First-principles data

Compound; Space group; Theory; Lowest q = 0 optical phonon frequency ν_opt (minus sign if imaginary) [cm-1]
CdInAsTe; R3m; DFT (LDA); 32.52